Calculated properties

With PBEsol on HSE06 geometries, we obtain for interstitial Ta in beta-Si3N4 [P63/m] (charge +1, spin 1, about S6 symmetry) a net spin on all the N atoms of 0.42 electrons, a net spin on all the Si atoms of 0.18 electrons and a net spin on all the Ta atoms of 1.41 electrons.